First-principles data

Ta2NbAsP2 (Amm2)
functional: LDA
density of states within about 0.2 eV of the Fermi level: 0.181 states/eV per atom

TiNb (Fd-3m)
functional: AM05
density of states within about 0.2 eV of the Fermi level: 1.935 states/eV per atom
mean Fermi velocity: 3.346 10⁵ m/s

TiAgAl (P63/mmc)
functional: r²SCAN+rVV10
density of states within about 0.2 eV of the Fermi level: 0.893 states/eV per atom

Nb3Rh (Fm-3m)
functional: TPSS
density of states within about 0.2 eV of the Fermi level: 0.688 states/eV per atom

LaRu2SiAs (I4mm)
functional: r²SCAN+SOC
density of states within about 0.2 eV of the Fermi level: 0.423 states/eV per atom

VHfTaC3 (Imm2)
functional: MS-B86bl
density of states within about 0.2 eV of the Fermi level: 0.377 states/eV per atom

Ni3Zn2Al (Cmmm)
functional: r²SCAN
density of states within about 0.2 eV of the Fermi level: 0.431 states/eV per atom

Hf2Mo (Cmcm), [010] axis strained uniaxially by +2%
functional: GGA-PBEsol
density of states within about 0.2 eV of the Fermi level: 1.219 states/eV per atom
energy relative to the unstrained cell: 3.070 meV/atom
uniaxial stress, positive in tension: 2.328 GPa

LaScNi2Ga2 (P-3m1), keeping the LaScNi2Sn2 lattice
functional: HISS+SOC
remark: doubtful: a control may not isolate what it is meant to, or may not be quite as described
density of states within about 0.2 eV of the Fermi level: 0.411 states/eV per atom

NbMoSSe3 (P3m1)
functional: HSE06+D3(BJ)
density of states within about 0.2 eV of the Fermi level: 0.345 states/eV per atom

MoZn4 (Im-3m)
functional: HSE
density of states within about 0.2 eV of the Fermi level: 0.475 states/eV per atom
spin polarisation near the Fermi level: -42.57 %
largest spin moment on one atom: 2.533 μB

KRbAuBr3Cl (Pm)
functional: r²SCAN
density of states within about 0.2 eV of the Fermi level: 0.428 states/eV per atom

TiCo3B (Pm-3m)
functional: HSE
remark: doubtful: the average over energy may be far from the value at the Fermi level itself, and can even change the other way
density of states within about 0.2 eV of the Fermi level: 0.089 states/eV per atom

TiNb2Si2 (P4/mbm)
functional: BLYP
density of states within about 0.2 eV of the Fermi level: 0.324 states/eV per atom

ScAgCd2 (Fm-3m), on the lattice of ScAgZn2
functional: r²SCAN-L
density of states within about 0.2 eV of the Fermi level: 0.365 states/eV per atom
mean Fermi velocity: 5.973 10⁵ m/s

La2PdSi3 (Pmm2)
functional: r²SCAN
density of states within about 0.2 eV of the Fermi level: 0.373 states/eV per atom

Mg3Sr (Fm-3m)
functional: optB88-vdW
density of states within about 0.2 eV of the Fermi level: 0.697 states/eV per atom
mean Fermi velocity: 5.115 10⁵ m/s

In3BiTe4 (I4/mmm)
functional: r²SCAN
remark: doubtful
density of states within about 0.2 eV of the Fermi level: 0.502 states/eV per atom

MgScCuZn (F-43m)
functional: GGA-PBEsol
density of states within about 0.2 eV of the Fermi level: 0.534 states/eV per atom
mean Fermi velocity: 5.327 10⁵ m/s
shear modulus (Hill average): 45.38 GPa
Young's modulus (Hill average): 114.8 GPa
elastic constant C11: 114.2 GPa
elastic constant C12: 65.00 GPa

SrZn2SnGe (I4mm)
functional: HSE
density of states within about 0.2 eV of the Fermi level: 0.186 states/eV per atom

TiGaB (P-6m2)
functional: HSE
density of states within about 0.2 eV of the Fermi level: 0.104 states/eV per atom
shear modulus (Hill average): 104.6 GPa
Young's modulus (Hill average): 260.8 GPa
elastic constant C11: 331.6 GPa
elastic constant C12: 174.7 GPa
elastic constant C13: 74.43 GPa

TiCoNiAl (Pmmm)
functional: r²SCAN
density of states within about 0.2 eV of the Fermi level: 0.772 states/eV per atom
mean Fermi velocity: 3.303 10⁵ m/s
Drude plasma energy (mean over directions): 4.646 eV
resistivity times mean free path, ρλ (mean over directions): 8.821 10⁻¹⁶ Ω m²

1T-ZrTe2 (P-3m1), +3% uniaxial strain along [11-20]
functional: BEEF-vdW
density of states within about 0.2 eV of the Fermi level: 0.275 states/eV per atom
mean Fermi velocity: 3.823 10⁵ m/s
energy relative to the unstrained cell: 4.803 meV/atom
uniaxial stress, positive in tension: 1.654 GPa

CaY3 (P4/mmm)
functional: r²SCAN
density of states within about 0.2 eV of the Fermi level: 1.607 states/eV per atom
mean Fermi velocity: 1.992 10⁵ m/s
Drude plasma energy (mean over directions): 2.635 eV
Drude plasma energy (in the basal plane): 2.723 eV
Drude plasma energy (along c): 2.449 eV
resistivity times mean free path, ρλ (mean over directions): 18.64 10⁻¹⁶ Ω m²

Zn2C (P-3m1)
functional: GGA-PBEsol
density of states within about 0.2 eV of the Fermi level: 0.295 states/eV per atom
mean Fermi velocity: 8.114 10⁵ m/s
Drude plasma energy (mean over directions): 6.835 eV
Drude plasma energy (in the basal plane): 6.855 eV
Drude plasma energy (along c): 6.796 eV
resistivity times mean free path, ρλ (mean over directions): 9.562 10⁻¹⁶ Ω m²

GeSe2 (P6_3mc)
functional: r²SCAN+rVV10
density of states within about 0.2 eV of the Fermi level: 0.202 states/eV per atom

Cs2NaCdF6 (Fm-3m), at 4 GPa
functional: optPBE-vdW
remark: doubtful: the average over energy may be far from the value at the Fermi level itself, and can even change the other way
density of states within about 0.2 eV of the Fermi level: 0.860 states/eV per atom

Nb2WSi6 (C222)
functional: GGA-PBEsol
density of states within about 0.2 eV of the Fermi level: 0.332 states/eV per atom
shear modulus (Hill average): 154.3 GPa
Young's modulus (Hill average): 368.9 GPa
Poisson's ratio (Hill average): 0.196
longitudinal speed of sound in a polycrystal: 7.581 km/s
transverse speed of sound in a polycrystal: 4.663 km/s

ZnHgBi2As2 (Pm)
functional: AM05
density of states within about 0.2 eV of the Fermi level: 0.382 states/eV per atom

CuBrCl (P2_1/m)
functional: rVV10+SOC
density of states within about 0.2 eV of the Fermi level: 0.732 states/eV per atom
largest orbital moment on one atom, in size: 0.004 μB

ScPdCuGe2 (I-4m2), -1.2% (001) biaxial strain
functional: r²SCAN
density of states within about 0.2 eV of the Fermi level: 0.342 states/eV per atom
energy relative to the unstrained cell: 2.302 meV/atom
mean in-plane stress, positive in tension: -1.931 GPa

GaSe (Fm-3m)
functional: v2-sregTM
density of states within about 0.2 eV of the Fermi level: 0.415 states/eV per atom
mean Fermi velocity: 9.639 10⁵ m/s